Computed values

PET-OMAD-S (machine-learned potential) run on AuCu2 in P-3m1, No. 164 (remark: without LO-TO splitting) finished: highest zone-center phonon frequency = 236 cm⁻¹
PBE+D3(BJ) run on Cu3TeS3Cl in R3m finished: theoretical band gap = 0.7 eV
DFT (r2SCAN) run on HgCoF5 in P21/c finished: largest spin moment on one atom = 3.190 μB
MACE-MPA-0 (machine-learned potential) run on YSc3In2N6 in Cm finished: formation energy = -1.2 eV per atom